First-principles data

HSE06 on r²SCAN geometries gives a Zn atom (with a share of the trapped electrons; neighbours O at 2.03, 2.04 and 2.13 Å; nearest metal Ga at 2.56 Å; 1.8 Å from the defect) at an O vacancy (charge 0; the missing O was bonded to 1 In, 1 Ga and 1 Zn; nearest metals Ga at 1.7 Å, Zn at 1.8 Å, In at 2.4 Å, Zn at 3.2 Å and In at 3.4 Å) in amorphous InGaZnO4 (remark: such values missed their lab check; a learned potential made the glass) a C_Q (e²qQ/h) of ⁶⁷Zn of 16.2 MHz and a ηQ of 0.04.